Within Boltzmann equation in r2SCAN, K3PS4 (Pnma) is found to have a relative coherence contribution to the lattice thermal conductivity at room temperature (BTE, r2SCAN) of 46.56 %, a lattice thermal conductivity anisotropy ratio κ_max/κ_min at room temperature (BTE, r2SCAN) of 1.49, a lattice thermal conductivity along the least conductive direction at room temperature (BTE, r2SCAN) of 0.40 W/m·K, a mean relative phonon linewidth at room temperature (BTE, r2SCAN) of 5.98 % and a r2SCAN direction-averaged lattice thermal conductivity κ_L at room temperature of 0.499 W/m·K.
Within DFT (r2SCAN), kyawthuite (BiSbO4) (C2/c, monoclinic) is found to have a density ρ of 8.31 g cm⁻³, a formation energy with respect to competing phases of -73 meV atom⁻¹ and an E_coh of 4.21 eV atom⁻¹.
Within r2SCAN+D4, the (0001) surface of hexagonal Bi2Ge2Te5 is found to have a surface energy of 0.12 J m⁻².
ScVB4 (P6/mmm, hexagonal) was studied in DFT (r2SCAN), where its cell volume per atom equals 8.8 Å³ per atom.